DFT results

At the LAK ΔSCF on r2SCAN geometries level, a Ti atom (bonded to 5 N at 2.04 to 2.13 Å and 1 O at 2.20 Å; bonded to the added O; 2.2 Å into the electrode from the electrode's outer plane) at interstitial O (2.3 Å into the electrode from the electrode's outer plane) in a stack of amorphous HfO2 between TiN(001) electrodes with 5.2 more O per nm² (remark: atoms' shifts narrowly missed their lab check; one small model of the interface; the stack has a lower, rebuilt form; includes a wider rearrangement of the stack) shows a Ti 2p core-level shift relative to the same atom in the defect-free structure of 0.08 eV.
According to HSE06 ΔSCF on r2SCAN geometries, vanadium replacing Ti in anatase (titania) (charge +1, atom: Ti with 6 O at 1.91 to 2.09 Å, 3.0 Å from the defect) (remark: such values missed their lab check, which had only other elements) has a binding-energy shift of the Ti 2p photoemission peak from its position in the defect-free material of 0.10 eV.